DFT results

Calculations on a BaSiF₆(110) slab [Fm3̄m, #225] (15.1 Å film) with r2SCAN+D4 yield a valence band maximum below the vacuum level of 7.69 eV. Calculations on neutral antisite Ga on the P sublattice (site 2 of 7) in InGa₂Al₄P₇ [Imm2, #44] (28-atom cell) with r2SCAN+rVV10 (remark: doubtful: the moment doesn't fit the electron count, so bands are partly filled on this k-mesh) yield a total spin moment ms of the cell of 1 Bohr magnetons and a highest spin magnetic moment among all atomic sites of 0.190 Bohr magnetons. With HISS, we obtain for MgAuAg3 [C2/c] a mean density of states in a window of roughly ±0.4 eV centred on EF of 0.227 states/eV per atom. Calculations on a neutral Ba interstitial in Ba2ScIrO6 [Fm-3m] (30-atom cell) with BEEF-vdW yield a mean density of states in a window of roughly ±0.4 eV centred on EF of 0.324 states/eV per atom, an electron spin polarization in an energy window around EF of -43.41 %, a total spin moment ms of the cell of 3.965 Bohr magnetons and a highest spin magnetic moment among all atomic sites of 1.012 Bohr magnetons.